Simulation summary

ThCo₂La₂CaO₈ (space group P4/mmm), (001) face | r²SCAN (remark: may be polar) | surface energy σ 1.95 J m-2
MgDy₂GeO₆ (space group P2₁/c) | HSE06 | ρ 7.91 g/cm³ | E_compound − E_competing phases 8 meV atom⁻¹
Sc(SH)S (space group P3m1), (11-20) surface | r²SCAN | surface energy σ 0.64 J m-2
RbPb26Se26F (space group Fm-3m) | HSEsol | magnetization M 0.00 μB/atom
Nb₃₂TiBa₃O₅₆ (space group Pm) | r²SCAN | magnetization M 0.00 μB/atom
HfOSe (space group P2₁3) | r²SCAN | rigidity modulus 61 GPa | elastic modulus (E) 160 GPa
Ta3CoGe2C (space group Fd-3m) | r²SCAN | E_compound − E_competing phases 84 meV atom⁻¹ | total density of states (TDOS) at EF 0.46 per eV per atom
AlGeSe (space group R3̄m) | G0W0@r2SCAN (with r2SCAN's spin-orbit coupling added) | computed smallest direct gap from G0W0 with spin-orbit coupling 1.30 eV | computed offset of the smallest direct gap above the band gap in G0W0 with SOC 0.34 eV
PbSnP₂O₈ (space group P2₁/c) | r2SCAN+rVV10 | volume per atom 13.0 Å³ per atom
SrTeO₃ (space group P2₁/c) | r2SCAN+rVV10 | E_form -2.17 eV/atom
Cu₃SrO₄ (space group Cmmm) | r2SCAN+U | E_form -1.38 eV/atom
Y₂NaS₃ (space group P3̄m1) | r²SCAN | rigidity modulus 39 GPa | elastic modulus (E) 97 GPa
TaNbN2 (space group P-6), (12-30) surface | r²SCAN | surface energy σ 3.01 J m-2
TaNb₂O₁₂P₂F (space group P2₁/c) | r2SCAN+rVV10 | compression modulus 69 GPa
AlMgNd₃S₇ (space group P6₃), (202̄1) face | r²SCAN | surface energy σ 0.76 J m-2
Sn₂KGe₃ (space group Cmcm), neutral K vacancy (VK) | r²SCAN | vacancy formation energy of the least electronegative element 1.15 eV | change in total cell magnetization due to one vacancy 0.00 μ_B